First-principles data

| Formula | Case | Method | Remark | Shortest Ti–O distance between the molecule and the surface (Ti in the molecule, O in the surface) [Å] | Shortest Cl–H distance between the molecule and the surface (Cl in the molecule, H in the surface) [Å] | Maximum Ti-Cl bond elongation upon adsorption [%] | Total Bader charge of the adsorbed molecule [e] |
|---|---|---|---|---|---|---|---|
| amorphous Al2O3 with 7.2 OH per nm² | TiCl4 adsorbed, 1.11 nm² cell | r²SCAN+rVV10 | one patch of a glass that a learned potential made; the slab has a lower form | 2.12 | 2.46 | 6 | -0.14 |